Computed values

Within B3LYP-D4/C-PCM, the reaction of OH⁻ with the SiGe oxide model cluster Si(OH)3-OGe(OH)3 in water that breaks the Si–O bond (3 additional explicit H₂O, etchant at 1 mol L⁻¹, associative reaction path) (remark: this method missed its lab check) is found to have an increase in Gibbs energy at 25 °C across the pair of points setting the barrier in ωB97M-V of 67.8 kJ mol⁻¹.